{"compound": "TaTiC2(110) surface", "space_group": "P4/mmm", "system": "8.8 Å film", "method": "AM05", "work function Φ [eV]": 3.6}
{"compound": "Mg3NiC4(010) surface", "space_group": "Immm", "system": "6.5 Å film", "method": "DFT-PBE", "work function Φ [eV]": 4.3}
{"compound": "Li(001) surface", "space_group": "Fm-3m", "system": "8.6 Å film", "method": "DFT (LDA)", "work function Φ [eV]": 2.5, "observed": "Li (Im-3m): work function = 2.93 eV (polycrystal, field emission)"}
{"compound": "C49 TiSi2(001) surface", "space_group": "Cmcm", "system": "8.9 Å film", "method": "DFT (LDA)", "work function Φ [eV]": 4.7, "observed": "TiSi2 (Fddd): work function = 3.95 eV"}